Crystal; Symmetry; System; Theory; Remark; Vacuum work function [eV]
Co2AlSi(110) slab; Fm-3m; d_slab = 3.9 Å; HSE06 hybrid DFT; doubtful; 4.46
Nb2Mo(001) slab; I4/mmm; d_slab = 19.4 Å; WC; -; 3.83
MgSc2Ni(110) slab; P4/mmm; d_slab = 9.0 Å; r2SCAN+rVV10; -; 3.47
Ca2Cu2Ga; -; (100) film, approximately 8 Å thick, with Mg on the outermost Ca sites; DFT (PBEsol); -; 4.20